First-principles data

Compound & Symmetry & System & Functional & Calculated band gap E$_{g}$ [eV] \\
\hline
Ag3 As2 O8 Sc1 & C2/m, monoclinic & +2.4% (100) biaxial strain, out-of-plane dimension fixed & PBEsol & 0.8 \\
Fe1 In1 Pt6 & P4/mmm, tetragonal & - & PBEsol & 0.0 \\